DFT results

Compound; Symmetry; Case; Functional; Remark; Result
C2H9N11O8; C2/c; -; PET-OMAD-S+D3(BJ) (machine-learned potential); without LO-TO splitting; highest Γ-point phonon frequency 3457 cm⁻¹
Ga2NiCo2AuFe2; P-4m2; -; DFT-PBEsol; -; "c13 162.4 GPa; c33 250.4 GPa; c44 76.66 GPa; largest local magnetic moment (spin contribution) 2.705 Bohr magnetons; Hill-averaged Poisson ratio 0.347; longitudinal acoustic velocity (polycrystalline average) 4.999 km s⁻¹"
WTa3B4; Cm; Imm2-ordered; DFT-PBEsol; -; mean atomic volume 10.9 Å³/atom
Co4Zr3Ge2Si2; Immm; -; MACE-MPA-0 (machine-learned potential); -; lowest zone-center optical phonon frequency (negative if imaginary) 100.3 cm⁻¹